According to PBE, CuAlNCl (P3m1) has an average volume per atom of 14 A^3/atom.